Computed values

When Rb2SnCl6 (Fm-3m) is measured, the refractive index is 1.658 (at 589 nm). When Rb<sub>2</sub>SnCl<sub>6</sub> (P-3m1, No. 164) is calculated with r2SCAN meta-GGA, the lowest optical phonon frequency at Γ (imaginary shown as negative) is 37.40 1/cm, the ⟨ε<sub>∞</sub>⟩ is 2.760, the directionally averaged long-wavelength refractive index is 1.661 and the birefringence (n<sub>e</sub> − n<sub>o</sub>) is -0.050. When ordered In<sub>0.75</sub>Al<sub>0.25</sub>P<sub>0.75</sub>As<sub>0.25</sub> (Cm, No. 8) (using the In<sub>3</sub>AlP<sub>3</sub>Sb cell parameters) is calculated with DFT (PBEsol) (remark: without LO-TO splitting), the highest optical phonon frequency at Γ is 378 1/cm. When NbTiMo<sub>2</sub> (F-43m, No. 216) is calculated with DFT-LDA, the density of electronic states g(E) within roughly 0.2 eV on either side of the Fermi level is 0.999 states/eV per atom and the average v<sub>F</sub> is 5.540 10⁵ m/s. We ran WC on MoPdGa (P-6m2) (remark: doubtful: the cell isn't fully relaxed) and found that its atomic volume is 14.8 Å³ per atom.